MgAg2 in Fd-3m; DFT-PBEsol; volume: 19 Å³ per atom